Simulation summary

Compound & Symmetry & Case & expt. & Theory & Remark & Result \\
\hline
orthorhombic InGa$_3$NP$_2$As & Pmm2, orthorhombic & (001) biaxial strain, ε$_∥$ = +3%, ε$_⊥$ = 0 & - & GW (G0W0@r2SCAN) & - & calculated smallest direct gap 0.507 eV \\
cubic VCu$_3$ & Fm-3m, cubic & - & - & DFT (PBEsol) & - & bulk modulus 183 GPa \\
InGa2AlSb4 & R3m & - & - & DFT-LDA & - & volume 29.4 Å³ per atom \\
monoclinic Ga$_2$Te$_2$S & Cc, monoclinic & - & - & GAM & doubtful: it includes the strain energy of another functional's geometry & energy of mixing from Ga2S3 and Ga2Te3 in the I41md structure -4.860 meV/atom \\
rhombohedral SrBi$_2$Sc$_2$O$_7$ & R32, rhombohedral & - & - & HSE06+BSE & - & binding energy of the lowest direct exciton 0.821 eV; energy of the lowest bright exciton 3.952 eV; refractive index at 589 nm with excitons 2.093 \\
monoclinic Zr$_2$S$_3$Se & Pm, monoclinic & - & - & rVV10 & - & lowest optical phonon at the zone centre (negative if imaginary) 64.03 cm⁻¹ \\
cubic CdPtNiPb & F-43m, cubic & - & - & r2SCAN meta-GGA & - & density 13.56 g/cm³; mean distance to the nearest neighbour 2.836 Å; lattice constant a 6.548 Å; mean distance from the Pt site to its 8 nearest neighbours 2.836 Å \\
Sn2TiSe4Te2 & C2/m & at 6 GPa & - & SCAN+rVV10 & - & density of states within about 0.2 eV of the Fermi level 0.321 states/eV per atom \\
rhombohedral BaPdZn$_2$ & R-3m, rhombohedral & in the BaCuZn$_2$ lattice & - & HISS+SOC & - & calculated band gap 0.00 eV \\
rhombohedral Ga$_5$N$_3$As$_2$ & R3m, rhombohedral & +2% isotropic strain within the (10-10) plane & - & SOGGA & - & lowest optical phonon at the zone centre (negative if imaginary) 41.60 cm⁻¹ \\
1T-TiSe$_2$ & - & +2.4% [11-20] uniaxial strain & - & r2SCAN+D3(BJ) & - & mean transverse strain -0.626 % \\
YScGa2O4Se2 & I4mm & - & - & SevenNet-0 (machine-learned potential) & - & transverse speed of sound in a polycrystal 2.557 km/s; elastic Debye temperature 334.8 K \\
CuAu-type CuInS$_2$ & - & +3% isotropic strain within the (110) plane & unstrained CuInS2 (chalcopyrite, I-42d): band gap = 1.53 eV (300 K) & LC-ωPBE & - & calculated band gap 6.14 eV \\
tetragonal Na$_3$PO$_4$ & I-42m, tetragonal & - & - & HSE06 hybrid DFT & - & calculated band gap 5.70 eV \\
ZrTi3S7Se & P3m1 & - & - & vdW-DF3-opt1 & - & volume 19.7 Å³ per atom \\
orthorhombic SrCuInS$_3$ & Cmcm, orthorhombic & - & - & rSCAN & doubtful: it includes the strain energy of another functional's geometry & formation energy -1.16 eV per atom \\